Computed values

Q: What does r²SCAN with half a core hole give for an O atom (neighbours Ga at 1.89 Å (which has 5 O), Zn at 2.02 Å (4 O), In at 2.04 Å (5 O)) in low-density a-InGaZnO4 (ρ = 5.53 g/cm³) (pristine, quenched model 7, 1 eV broadening, energies calibrated against the measured ZnO peak) (remark: not checked against measurements; a learned potential made the glass)?
A: The oxygen K-edge photoabsorption cross section at peak 1 of 3 is 1.08 Mb, the peak absorption cross section at the oxygen K edge (2nd peak out of 3) is 0.79 Mb and the O K-edge XANES peak cross-section (peak 3 of 3) is 0.82 Mb.